{"compound": "a-InGaZnO4 at a low density of 5.24 g/cm³", "system": "O atom (bonded to 1 In, 1 Ga and 2 Zn at 1.85 to 2.11 Å), quenched structure 1, no defects", "method": "r²SCAN with semicore states", "remark": "such values missed their lab check; a learned potential made the glass", "¹⁷O NMR quadrupolar coupling parameter C_Q [MHz]": 3.03}